Calculated properties

According to r2SCAN+rVV10, GaS2 (P-1) has a lattice thermal conductivity in its best direction at 300 K by the Boltzmann equation in r2SCAN of 11.43 W/(m K).

At the r²SCAN level, CaY2O4 (Pnma) (temperature: 300) shows a lattice thermal conductivity in its best direction at 300 K by the Boltzmann equation in r2SCAN of 4.70 W/(m K), a mean lattice thermal conductivity with one isotope of each element at 300 K by the Boltzmann equation in r2SCAN of 3.11 W/(m K), a share of the heat-carrying phonons' scattering that is by four-phonon collisions in r2SCAN at 300 K of 12.33 %, a free path beyond which half of the heat is carried at 300 K by the Boltzmann equation in r2SCAN of 8.5 nm, a lattice thermal conductivity along a at 300 K by the Boltzmann equation in r2SCAN of 2.40 W/(m K) and a lattice thermal conductivity along b at 300 K by the Boltzmann equation in r2SCAN of 4.70 W/(m K).

According to r²SCAN, scheelite VScO4 has a lattice thermal conductivity in its best direction at 300 K by the Boltzmann equation in r2SCAN of 6.11 W/(m K).

At the r²SCAN level, CsYSe2O6 (Pa-3, #205) shows a lattice thermal conductivity in its best direction at 300 K by the Boltzmann equation in r2SCAN of 0.97 W/(m K).

According to r²SCAN, Mg3Li2Si2 (R3m, #160) has a lattice thermal conductivity in its best direction at 300 K by the Boltzmann equation in r2SCAN of 3.56 W/(m K).

At the r²SCAN level, Zn2GeTe4 (I-42m, #121) shows a lattice thermal conductivity in its best direction at 300 K by the Boltzmann equation in r2SCAN of 5.61 W/(m K).

According to r2SCAN+rVV10, SnKAs (P6_3mc, #186) has a lattice thermal conductivity in its best direction at 300 K by the Boltzmann equation in r2SCAN of 4.06 W/(m K) and a rise in the lattice thermal conductivity in r2SCAN with dispersion forces at 300 K with one isotope of each element of 1.55 %.

At the r2SCAN+rVV10 level, Ga2BiSe4 (P4/nnc, #126) shows a lattice thermal conductivity in its best direction at 300 K by the Boltzmann equation in r2SCAN of 4.71 W/(m K).

According to r²SCAN, HfBa4O6 (R-3c, #167) has a lattice thermal conductivity in its best direction at 300 K by the Boltzmann equation in r2SCAN of 2.97 W/(m K).

According to r2SCAN+rVV10, Cd3HgTe4 (P-43m, #215) has a lattice thermal conductivity in its best direction at 300 K by the Boltzmann equation in r2SCAN of 1.24 W/(m K).

At the r²SCAN level, Na3GeTaSi3O12 (Cc) shows a lattice thermal conductivity in its best direction at 300 K by the Boltzmann equation in r2SCAN of 1.42 W/(m K).

According to r²SCAN, Ta2BaO6 (P-31m, #162) has a lattice thermal conductivity in its best direction at 300 K by the Boltzmann equation in r2SCAN of 3.91 W/(m K).

At the r²SCAN level, Gd2W3O12 (C2/c) (temperature: 300) (remark: without scattering by spins) shows a lattice thermal conductivity in its best direction at 300 K by the Boltzmann equation in r2SCAN of 2.06 W/(m K), a mean lattice thermal conductivity with one isotope of each element at 300 K by the Boltzmann equation in r2SCAN of 1.92 W/(m K), a lattice thermal conductivity along a at 300 K by the Boltzmann equation in r2SCAN of 2.01 W/(m K), a lattice thermal conductivity along b at 300 K by the Boltzmann equation in r2SCAN of 1.91 W/(m K) and a lattice thermal conductivity along c at 300 K by the Boltzmann equation in r2SCAN of 1.79 W/(m K).

According to r²SCAN, Y2SO6 (P212121) has a lattice thermal conductivity in its best direction at 300 K by the Boltzmann equation in r2SCAN of 4.84 W/(m K).

According to r²SCAN, AlHg2CuS4 (I-4, #82) has a lattice thermal conductivity in its best direction at 300 K by the Boltzmann equation in r2SCAN of 0.87 W/(m K).

At the r²SCAN level, cubic Sr2Si (temperature: 300) shows a lattice thermal conductivity in its best direction at 300 K by the Boltzmann equation in r2SCAN of 6.89 W/(m K), a mean lattice thermal conductivity with one isotope of each element at 300 K by the Boltzmann equation in r2SCAN of 6.95 W/(m K), a share of the heat-carrying phonons' scattering that is by four-phonon collisions at 300 K by the Boltzmann equation in r2SCAN of 8.7 %, a free path beyond which half of the heat is carried at 300 K by the Boltzmann equation in r2SCAN of 48.4 nm, a lattice thermal conductivity along a at 300 K by the Boltzmann equation in r2SCAN of 6.89 W/(m K) and a lattice thermal conductivity along b at 300 K by the Boltzmann equation in r2SCAN of 6.89 W/(m K).

At the r²SCAN level, Ruddlesden-Popper Hf2Sr3O7 (Cmc2_1, #36) (temperature: 300) shows a lattice thermal conductivity in its best direction at 300 K by the Boltzmann equation in r2SCAN of 2.77 W/(m K), a mean lattice thermal conductivity with one isotope of each element at 300 K by the Boltzmann equation in r2SCAN of 2.50 W/(m K), a share of the heat-carrying phonons' scattering that is by four-phonon collisions at 300 K by the Boltzmann equation in r2SCAN of 11.0 %, a free path beyond which half of the heat is carried at 300 K by the Boltzmann equation in r2SCAN of 27.0 nm, a lattice thermal conductivity along a at 300 K by the Boltzmann equation in r2SCAN of 2.16 W/(m K) and a lattice thermal conductivity along b at 300 K by the Boltzmann equation in r2SCAN of 2.56 W/(m K).

According to r²SCAN, BeTe (F-43m) has a lattice thermal conductivity in its best direction at 300 K by the Boltzmann equation in r2SCAN of 77.55 W/(m K).

According to r²SCAN, ZrSrTeO6 (P312, #149) has a lattice thermal conductivity in its best direction at 300 K by the Boltzmann equation in r2SCAN of 6.05 W/(m K).

According to r²SCAN, half-Heusler FeNbSb has a lattice thermal conductivity in its best direction at 300 K by the Boltzmann equation in r2SCAN of 30.56 W/(m K).

According to r²SCAN, Y4Ga4O11 (P1) has a lattice thermal conductivity in its best direction at 300 K by the Boltzmann equation in r2SCAN of 3.43 W/(m K).

At the r2SCAN+rVV10 level, Ga2TeSe2 (I4_1md, #109) shows a lattice thermal conductivity in its best direction at 300 K by the Boltzmann equation in r2SCAN of 3.14 W/(m K).

At the r²SCAN level, half-Heusler BiCoZr shows a lattice thermal conductivity in its best direction at 300 K by the Boltzmann equation in r2SCAN of 17.20 W/(m K).

According to r²SCAN, MgCd2O3 (Cmc21) has a lattice thermal conductivity in its best direction at 300 K by the Boltzmann equation in r2SCAN of 11.09 W/(m K), a mean lattice thermal conductivity with one isotope of each element at 300 K by the Boltzmann equation in r2SCAN of 8.91 W/(m K), a share of the heat-carrying phonons' scattering that is by four-phonon collisions at 300 K by the Boltzmann equation in r2SCAN of 11.2 %, a free path beyond which half of the heat is carried at 300 K by the Boltzmann equation in r2SCAN of 71.2 nm, a lattice thermal conductivity along a at 300 K by the Boltzmann equation in r2SCAN of 6.68 W/(m K) and a lattice thermal conductivity along b at 300 K by the Boltzmann equation in r2SCAN of 8.25 W/(m K).

At the r²SCAN level, HgMgTe2 (I-42d, #122) (temperature: 300) shows a lattice thermal conductivity in its best direction at 300 K by the Boltzmann equation in r2SCAN of 0.82 W/(m K), a mean lattice thermal conductivity with one isotope of each element at 300 K by the Boltzmann equation in r2SCAN of 0.81 W/(m K), a share of the heat-carrying phonons' scattering that is by four-phonon collisions at 300 K by the Boltzmann equation in r2SCAN of 31.3 %, a free path beyond which half of the heat is carried at 300 K by the Boltzmann equation in r2SCAN of 53.4 nm, a lattice thermal conductivity along a at 300 K by the Boltzmann equation in r2SCAN of 0.80 W/(m K) and a lattice thermal conductivity along b at 300 K by the Boltzmann equation in r2SCAN of 0.80 W/(m K).

At the r2SCAN+rVV10 level, AgMgGaSe3 (Cm) shows a lattice thermal conductivity in its best direction at 300 K by the Boltzmann equation in r2SCAN of 2.04 W/(m K).

At the r2SCAN+rVV10 level, Y3GaS6 (Cmc21) shows a lattice thermal conductivity in its best direction at 300 K by the Boltzmann equation in r2SCAN of 4.52 W/(m K).

At the r²SCAN level, Ta2LaSrO3N3 (P1, #1) shows a lattice thermal conductivity in its best direction at 300 K by the Boltzmann equation in r2SCAN of 2.85 W/(m K).

At the r²SCAN level, TaInCa2O6 (P2_1/c, #14) shows a lattice thermal conductivity in its best direction at 300 K by the Boltzmann equation in r2SCAN of 5.33 W/(m K).

According to r²SCAN, Zn2TeS (I-42d, #122) (temperature: 300) has a lattice thermal conductivity in its best direction at 300 K by the Boltzmann equation in r2SCAN of 14.51 W/(m K), a mean lattice thermal conductivity with one isotope of each element at 300 K by the Boltzmann equation in r2SCAN of 15.26 W/(m K), a share of the heat-carrying phonons' scattering that is by four-phonon collisions at 300 K by the Boltzmann equation in r2SCAN of 18.9 %, a free path beyond which half of the heat is carried at 300 K by the Boltzmann equation in r2SCAN of 223.6 nm, a lattice thermal conductivity along a at 300 K by the Boltzmann equation in r2SCAN of 14.19 W/(m K) and a lattice thermal conductivity along b at 300 K by the Boltzmann equation in r2SCAN of 14.19 W/(m K).

At the r²SCAN level, AlGaAg2Se2S2 (C2, #5) shows a lattice thermal conductivity in its best direction at 300 K by the Boltzmann equation in r2SCAN of 0.74 W/(m K).

According to r²SCAN, Be2MgTe3 (Cc, #9) has a lattice thermal conductivity in its best direction at 300 K by the Boltzmann equation in r2SCAN of 15.77 W/(m K).